{"compound": "CaIrO3-type manganese metagermanate", "system": "neutral Ge-site vacancy, relative to the pure elements, supercell of 30 atoms", "method": "r2SCAN-L", "remark": "not the ground state; doubtful: it includes the strain energy of another functional's geometry", "defect formation enthalpy ΔHf [eV]": 1.35}
{"compound": "cubic HfO6RaSnSr", "space_group": "F-43m", "system": "substitutional Nb impurity at the Hf site, 1 out of 4", "method": "DFT-r2SCAN", "total magnetic moment per cell [Bohr magnetons]": 0.999, "largest local spin magnetic moment μ_spin [Bohr magnetons]": 0.762}
{"compound": "rhombohedral Cd2Te7Zn5", "space_group": "R3m", "system": "neutral Te-site vacancy (site 4 of 7), relative to the pure elements, supercell of 42 atoms", "method": "DFT-r2SCAN", "defect formation enthalpy ΔHf [eV]": 2.44}
{"compound": "Ag2HgSiSe3Te", "space_group": "Cm", "system": "(010) surface, 12.5 Å film", "method": "vdW-DF2", "electron affinity [eV]": 4.93}
{"compound": "tetragonal Co2RuW", "space_group": "P4/mmm", "system": "neutral W-on-Ru antisite defect, 32 atoms per supercell", "method": "HSEsol", "electronic DOS in a window of about ±0.4 eV centered on the Fermi energy [states/eV per atom]": 0.378}
{"compound": "monoclinic As2Ga3P", "space_group": "Pm", "method": "DFT-r2SCAN", "cell parameter a [Å]": 6.852, "unit-cell parameter b [Å]": 3.958, "c-axis length [Å]": 9.684}
{"compound": "Ca2NiC2", "space_group": "P-3m1", "system": "(010) surface, 6.6 Å film", "method": "DFT-PBEsol", "electronic DOS in a window of about ±0.2 eV centered on the Fermi energy [states/eV per atom]": 0.452}
{"compound": "rhombohedral Co4Cu", "space_group": "R-3m", "method": "MACE-MPA-0 (machine-learned potential)", "mean atomic volume [Å³ per atom]": 11.1}
{"compound": "PtBiSb", "space_group": "P213", "system": "(001) surface, 13.2 Å film", "method": "SevenNet-0 (machine-learned potential)", "surface energy per unit area [J/m²]": 0.45}
{"compound": "trigonal CsTeTl", "space_group": "P3m1", "system": "(11-20) facet, 14.9 Å thick layer", "method": "DFT-HSE06", "calculated electronic band gap [eV]": 1.52}
{"compound": "monoclinic Ba2Ir3O8", "space_group": "C2/m", "method": "DFT-r2SCAN", "remark": "doubtful: the average over energy may be far from the value at the Fermi level itself, and can even change the other way", "electronic DOS in a window of about ±0.4 eV centered on the Fermi energy [states/eV per atom]": 0.439}
{"compound": "Ba2GaAl4Si3", "space_group": "P-4m2", "system": "neutral Al vacancy (site 3 of 3), 40-atom cell, from the pure elements", "method": "DFT (LDA)", "remark": "doubtful: it includes the strain energy of another functional's geometry", "defect formation enthalpy ΔHf [eV]": 0.91}
{"compound": "KIrF6", "space_group": "R-3m", "system": "(11-20) surface, 15.2 Å film", "method": "DFT-r2SCAN", "magnetic moment [μB per atom]": 0.25}
{"compound": "orthorhombic NiRu4", "space_group": "Immm", "system": "(0 1 0) facet, 3.7 Å thick layer", "method": "DFT-PBEsol", "surface energy per unit area [J/m²]": 3.21}
{"compound": "tetragonal AgAl3Au4Ca2", "space_group": "P-4m2", "system": "neutral Au-site vacancy (site 1 of 3), relative to the pure elements, supercell of 30 atoms", "method": "SevenNet-l3i5 (machine-learned potential)", "defect formation enthalpy ΔHf [eV]": 0.94}
{"compound": "Cs2PdS2", "space_group": "Cmc21", "method": "HSE12+SOC", "calculated smallest direct gap [eV]": 2.893}